DFT results

[ωB97M-V//ωB97X-D3(BJ)] reaction AlBr₂(g) + e⁻ → AlBr⁺(g) + Br⁻(g) + e⁻ (remark: not checked against measurements): thermochemical threshold energy at 0 K = 8.00 eV
[ωB97M-V//r2SCAN+rVV10] amorphous Al2O3 with 7.2 F per nm², reaction Al* + 3 F* + pyridine(g) → Al vacancy + AlF3(py)(g) (py = pyridine) at a top Al atom (originally bonded to 2 O and 2 F), 1.11 nm² cell (remark: not checked against measurements; one patch of a glass that a learned potential made; the surface is metastable, as it has a lower form): overall reaction energy per atom removed = 1.23 eV